Formula  Symmetry  Method  Electron effective mass mn* (density of states) [m0]  Effective density of states in the conduction band at 300 K [cm⁻³]  CB1–CB2 separation within the CBM spin channel [eV]  mh* [m0]  Density of states effective mass of holes [m0]  Effective density of states at the valence band edge at 300 K [cm⁻³]
Na3Cd2CoO6  C2/m  r²SCAN+U  10  8.3e+20  1.51  4.2  6.7  4.3e+20